Simulation summary

compound & case & theory & remark & per-cell reduction in infrared intensity I$_{IR}$, from peak height as a single-line equivalent [km/mol] \\
\hline
hydroxylated monoclinic HfO2(-111), with 2.3 terminal OH and 2.3 bridging OH per nm² & loss peak (mostly the O-H stretch of OH bonded to Hf) in the infrared difference spectrum (after less before, reacting groups only, field normal to the surface, 20 cm-1 line width) of the step O-H* + SiMe3Cl → O-SiMe3* + HCl, 1.3 nm² cell & r2SCAN+rVV10 & not checked against measurements; the product may have lower forms & 13 \\
β-Si3N4(0001) with 6.0 NH2 and 6.0 NH per nm² & loss peak (mostly the antisymmetric N-H stretch of weakly hydrogen-bonded NH2 bonded to Si) in the infrared difference spectrum (after less before, reacting groups only, field normal to the surface, 20 cm-1 line width) of the step N-H* + SiMe3(NMe2) → N-SiMe2(NMe2)* + CH4, 1.5 nm² cell & r2SCAN+rVV10 & not checked against measurements; the product may have lower forms & 10 \\
α-cristobalite SiO$_2$(101) surface with 4.9 single silanol groups per nm² & loss peak (mostly the O-H stretch of OH bonded to Si) in the infrared difference spectrum (after less before, reacting groups only, field normal to the surface, 20 cm-1 line width) of the step O-H* + Si(nPr)Cl3 → O-SiCl3* + C3H8, simulation cell of 1.6 nm² & r2SCAN+rVV10 & not checked against measurements; the product may have lower forms & 6.3 \\
H-covered Si(110) & loss peak (mostly the Si-H stretch of SiH bonded to Ge and two Si) in the infrared difference spectrum (after less before, reacting groups only, field normal to the surface, 20 cm-1 line width) of the step H* + H* → H2(g) (at two bonded surface atoms (Ge-H and Ge-H)), 1.3 nm² cell & r2SCAN+rVV10 & not checked against measurements; this method's intensities are noisy on Si and Ge, and weak ones by twofold or more; the product may have lower forms & 9.9 \\
(0001)-oriented α-Al$_2$O$_3$ with a hydroxylated surface (15.3 bridging OH sites/nm²) & loss peak (mostly the O-H stretch of OH bonded to two Al; the lower in wavenumber of 2 such) in the infrared difference spectrum (after less before, reacting groups only, field normal to the surface, 20 cm-1 line width) of the step O-H* + SiMe2(NMe2)2 → O-SiMe2(NMe2)* + HNMe2, simulation cell of 1.4 nm² & r2SCAN+rVV10 & not checked against measurements; the product may have lower forms & 7.1 \\
bare Ru(0001) & loss peak (mostly the umbrella of CH3 bonded to three Ru) in the infrared difference spectrum (after less before, reacting groups only, field normal to the surface, 20 cm-1 line width) of the step Me* + H* → CH4 (earlier: CH4 dissociates at a bond to H), 1.0 nm² cell & r2SCAN+rVV10 & not checked against measurements; the product may have lower forms & 17 \\